DFT results

At the DFT (PBEsol) level, a Cs3CoH6(1 1 0) slab [Fm-3m] (film thickness 6.2 Å) shows a surface energy of 0.3 J/m².
At the HSE06 hybrid DFT level, a Cs3H2F(1 1 0) slab [I4/mmm] (film thickness 6.1 Å) shows an electron affinity of 0.5 eV.
According to HSE06 hybrid DFT, a Cr4SnS8(1 1 0) slab [F-43m] (film thickness 10.6 Å) has a net magnetic moment of 0.8 μB per atom.
At the HSE06 hybrid DFT level, neutral antisite silver on the tin sublattice in Nb4AgSnC2 [P-6m2] (32-site supercell) shows a density of states within about 0.4 eV of the Fermi level of 0.399 states/eV per atom.